Simulation summary

compound, case, theory, remark, highest principal static permittivity
"MgO:Be (rock salt, 6 Be_Mg in 16 f.u.)", "stress-free P1 cell, most stable ordering found, pseudocubic frame with a ≤ b ≤ c, single-domain state at 0 K, strain held fixed", DFT-LDA, "the same calculation in r2SCAN+rVV10 missed its lab check; the rock-salt cell is probably only metastable; the rock-salt cell is far from its ideal form; r2SCAN+rVV10 misses the rise in permittivity seen in real (Be,Mg)O films", 20.8